DFT results

- 4H-silicon carbide, silicon-site cobalt, at the 2b Wyckoff position with 4 C nearest neighbours, average distance 1.89 Å: HSE06 closest cobalt–carbon distance, charge state -2 2.02 Å, distance of the Co atom from the lattice site, charge -2 0.01 Å